First-principles data

vdW-DF2 predicts that Ag1 As2 Cu1 Mg2 (0 0 1) (P-4m2) (6.6 Å slab) (remark: doubtful: it includes the strain energy of another functional's geometry) has a γ_surf of 0.41 J/m².
PBEsol predicts that Hf1 N2 Zr1 (1 1 0) (P4/mmm) (6.9 Å slab) (remark: doubtful: it includes the strain energy of another functional's geometry) has a γ_surf of 1.66 J/m².
PBE predicts that Pt2 Sn3 (0001) (P6_3/mmc) (13.0 Å slab) (remark: doubtful: it includes the strain energy of another functional's geometry) has a γ_surf of 0.65 J/m².
PBEsol predicts that Fe3 Mn2 (0 1 0) (Fmmm) (3.9 Å slab) (remark: doubtful) has a γ_surf of 2.79 J/m².
PET-OMat-S (machine-learned potential) gives wurtzite ZnO (10-10) (P6_3mc) (8.5 Å slab) a γ_surf of 0.86 J/m².
PBE gives Mo1 N2 V1 (10-10) (P-3m1) (4.9 Å slab) a γ_surf of 1.96 J/m².
PBE predicts that Cd3 Se2 Te2 Zn1 (0 1 0) (Cm) (11.1 Å slab) has a γ_surf of 0.20 J/m².
LDA gives Ba2 Nb1 S6 Ti1 (10-10) (P-3m1) (11.5 Å slab) a γ_surf of 0.38 J/m².
r²SCAN+rVV10 predicts that Mg1 S5 Zn4 (11-20) (R3m) (7.8 Å slab) (remark: doubtful: it includes the strain energy of another functional's geometry) has a γ_surf of 0.65 J/m².
PBE predicts that C40 NbSi2 (0001) (P6_222) (6.6 Å slab) (remark: doubtful: it includes the strain energy of another functional's geometry) has a γ_surf of 2.28 J/m².
RPBE gives the (11-20) surface of TaNbC2 (P-6m2) (4.5 Å film) (remark: doubtful: it includes the strain energy of another functional's geometry) a γ_surf of 2.52 J/m².
PET-OMat-S (machine-learned potential) gives chalcopyrite AgGaS2 (1 1 0) (I-42d) (4.1 Å slab) a γ_surf of 0.28 J/m².
r2SCAN gives the (110) surface of zinc-blende GaP (F-43m) (15.6 Å film) (remark: doubtful: it includes the strain energy of another functional's geometry) a γ_surf of 0.90 J/m². In experiments on it, the surface energy is 0.94 J/m² ((110) face, fracture energy, fracture experiments).
LAK gives the (010) surface of AgPS3 (C2/m) (10.1 Å film) (remark: doubtful: it includes the strain energy of another functional's geometry) a γ_surf of 0.21 J/m².
RPBE gives N3 Nb1 Ti2 (0 1 0) (Immm) (4.3 Å slab) (remark: doubtful: it includes the strain energy of another functional's geometry) a γ_surf of 0.92 J/m².
PET-MAD-S 1.6 (machine-learned potential) gives the (11-20) surface of Hg5SSe2Te2 (R3m) (4.5 Å film) a γ_surf of 0.15 J/m².
rigid-ion Morse (force field) predicts that Mg3 O4 Zn1 (11-20) (R-3m) (7.5 Å slab) has a γ_surf of 2.00 J/m².
SevenNet-0 (machine-learned potential) gives Ge2 Re1 (1 0 0) (C2/m) (8.0 Å slab) a γ_surf of 1.17 J/m².
r2SCAN gives the (11-20) surface of SbAs (R3m) (18.3 Å film) a γ_surf of 0.59 J/m².
r2SCAN gives Bi1 Pt1 Y1 (1 1 0) (F-43m) (4.8 Å slab) a γ_surf of 1.05 J/m².
r2SCAN predicts that the (100) surface of TiSnO4 (I-4m2) (5.7 Å film) (remark: doubtful: it includes the strain energy of another functional's geometry) has a γ_surf of 0.91 J/m².
PET-MAD-S 1.6 (machine-learned potential) gives C6 Ta5 Zr1 (1 0 0) (C2/m) (4.8 Å slab) a γ_surf of 3.97 J/m².
LDA predicts that cuprite-type Ag2O (1 1 1) (8.3 Å slab) (remark: doubtful: it includes the strain energy of another functional's geometry) has a γ_surf of 0.76 J/m².
PET-OMAD-S (machine-learned potential) predicts that Ag1 Br1 Cl1 Na1 (11-20) (R3m) (6.1 Å slab) has a γ_surf of 0.24 J/m².